Formula, Space group, Functional, Total magnetic moment per atom [μ_B/atom]
MgVN2, P63/mmc, LDA, 0.09